With HSE06, we obtain for La on Hf's site in HfO2 [Pca21] (net spin 2 μB at charge +1 and 1 μB at charge 0, in a metastable form at charge 0) (remark: the same atoms are lower as another defect; the carrier changes its orbital on the way; from an extrapolated curve; such barriers missed their lab check, and real ones can be far lower) a classical hole-capture energy barrier from the crossing of the configuration-coordinate curves, initial charge 0 of 0.06 eV and a Marcus barrier height for hole trapping at the defect with charge 0 of 0.07 eV.
With r2SCAN, we obtain for a defect pair of C-site S and N at an interstitial site in 4H-carborundum [No. 186] (C_h site, net magnetic moment 0 μB at q = +1 and 1 μB at q = 0, not the lowest-energy form but a metastable one at q = 0) (remark: one charge is never the lowest (negative U); such barriers missed their lab check, and real ones can be far lower) a classical hole-capture energy barrier from the crossing of the configuration-coordinate curves, initial charge 0 of 1.41 eV.
Calculations on Cu on Zn's site next to a vacancy of O in wurtzite ZnO [P63mc] (net spin 1 μB at charge 0 and 0 μB at charge -1) with HSE06 (remark: one charge is never the lowest (negative U); the carrier changes its orbital on the way; from an extrapolated curve; such barriers missed their lab check, and real ones can be far lower) yield a classical hole-capture energy barrier from the crossing of the configuration-coordinate curves, initial charge -1 of 0.22 eV.
Calculations on a defect pair of an O vacancy and H at an interstitial site in hafnium zirconate [No. 7] (at an O site coordinated by 1 Hf and 2 Zr (mean distance 2.11 Å), magnetic moment 0 μB in charge state +1 and 1 μB in charge state 0) with r2SCAN (remark: one charge is never the lowest (negative U); from an extrapolated curve; such barriers missed their lab check, and real ones can be far lower) yield a height of the crossing point above the initial-state minimum in the configuration coordinate diagram, electron capture at q = +1 of 0.05 eV and a Marcus barrier for conduction-band electron capture by the +1 charge state of 0.07 eV.